First-principles data

Measurements on HfO2 (phase not stated) find a formation enthalpy of -3.959 eV/atom. With DFT (r2SCAN), we obtain for anatase HfO2 (no spin) a formation energy of -3.77 eV/atom. Experimentally, LiH (Fm-3m) has a formation enthalpy of -91 kJ/mol (NaCl type, 298 K). Calculations on rock-salt LiH with r2SCAN+D4 yield a formation energy of -0.50 eV/atom.